Simulation summary

Q: What does HSE06 give for Al$_{2}$B$_{2}$N$_{5}$Sc [Imm2]?
A: The crystallographic density D$_{x}$ is 3.508 g/cm³, the mean nearest-neighbour (NN) spacing is 1.709 Å, the lattice constant a is 2.902 Å, the lattice parameter b is 14.36 Å, the lattice parameter c is 4.329 Å and the mean Sc-site bond distance (CN = 4) is 2.047 Å.

Task: estimate the r2SCAN+D3(BJ) result for Ga4TeS3 [P3m1].
Answer: heat of formation -0.67 eV per atom

Task: estimate the PBEsol result for Al$_{2}$Pt$_{5}$Sc [I4/mmm].
Answer: mean density of states in a window of roughly ±0.2 eV centred on E$_{F}$ 0.204 states/eV per atom, Hill shear modulus 92.22 GPa, polycrystalline Young's modulus (Hill) 242.0 GPa, elastic constant C$_{11}$ 309.4 GPa, elastic constant C$_{12}$ 165.0 GPa and elastic constant C$_{13}$ 172.2 GPa

Task: estimate the PBEsol result for HgZrPd [P4/nmm].
Answer: B$_{0}$ 106 GPa

Task: estimate the MACE-MPA-0 (machine-learned potential) result for Pt3P2 [P-4m2] (remark: without LO-TO splitting).
Answer: highest Γ-point phonon frequency 403 1/cm

Q: What does r2SCAN+D3(BJ) give for Cd$_{2}$MgO$_{6}$Zn$_{3}$ [P1]?
A: The orientationally averaged effective hole mass (harmonic average) is 0.565 m_e.

Q: What does r²SCAN give for Al4NP2As [Cm] (on the lattice of Ga4NP2As)?
A: The mean nearest-neighbour (NN) spacing is 2.162 Å and the d$_{avg}$ (Al site to first-shell neighbours) is 2.237 Å.

Task: estimate the r2SCAN-L result for Ti3NbC2N2 [Cmmm].
Answer: cell volume per atom 10.2 Å^3/atom

Q: What does PET-MAD-S 1.6 (machine-learned potential) give for CdHg$_{5}$S$_{2}$Se$_{4}$ [P1] ((001)-plane biaxial strain: +1%, cell clamped out of plane)?
A: The min. optical phonon freq. at Γ (imag. as negative) is 20.53 1/cm.

Q: What does HSE06 give for SbTe$_{2}$ [C2/m]?
A: The theoretical band gap is 0.00 eV.

Task: estimate the MACE-MPA-0 (machine-learned potential) result for LaOSbTa [P4/nmm].
Answer: cell volume per atom 21.1 Å^3/atom

Q: What does PET-OMAD-S (machine-learned potential) give for Ca2Ga3Si [Cm]?
A: The heat of formation is -0.49 eV per atom.